DFT results

Formula; Space group; System; Functional; Result
Cd1 Te2 Zn1; P3m1, #156; (0001) biaxial strain, ε = -0.75%; DFT-PBE; εzz (z normal to the (0001) plane) 0.458 %
Cs2HgTe; Fm-3m; -; DFT-PBEsol; heat of formation -0.75 eV/atom